Calculated properties

1. CdHg3Zn2Se6 (Cm): HSE06 m_e* 0.06 m0
2. monoclinic MgWO4, biaxial ε_∥ = +2%, (001) plane: HSE06 longest O–X distance (X = first-shell neighbor) 2.150 Å, strain along the (001) plane normal -1.259 %
3. Nb3MoRu2 (Cmmm, No. 65): PET-OMat-S (machine-learned potential) heat of formation -0.20 eV atom⁻¹
4. LiGaTe2 (P3m1, No. 156): r2SCAN+rVV10 heat of formation -0.50 eV atom⁻¹
5. CdIn2SnAs4 (I-42m, No. 121): LDA atomic volume 27.1 Å3/atom
6. Pb2AlNbO6 (Fm-3m, No. 225): SevenNet-0 (machine-learned potential) bulk modulus B 166 GPa
7. CaBi2HfO6 (R3, No. 146), biaxial ε_∥ = -2.4%, (0001) plane: HSE06 calculated energy gap 4.30 eV
8. CsLi2Sb (Fm-3m, No. 225): HSE12 calculated lowest direct bandgap 1.893 eV, m_h* (harmonic average over directions) 0.237 m0
9. Ti4ZrCu (P4/mmm): HSE06 (remark: doubtful: it includes the strain energy of another functional's geometry) heat of formation 0.01 eV atom⁻¹
10. Mg2CoSn (P6_3/mmc, No. 194): HSE06 N(E) within ~0.2 eV of E_F 0.392 states/eV per atom
11. ordered AgSi0.5Sn0.5 (P4/mmm, No. 123): r2SCAN N(E) within ~0.2 eV of E_F 0.330 states/eV per atom, direction-averaged Drude plasma frequency 8.647 eV, free-carrier plasma energy in the ab plane 9.134 eV, unscreened plasma frequency along c 7.579 eV, ρ × λ (directional average) 8.901 10⁻¹⁶ Ω m², bulk resistivity × MFP, basal plane 7.926 10⁻¹⁶ Ω m²
12. CsNaK2I4 (P2/m): SevenNet-l3i5 (machine-learned potential) heat of formation -1.53 eV atom⁻¹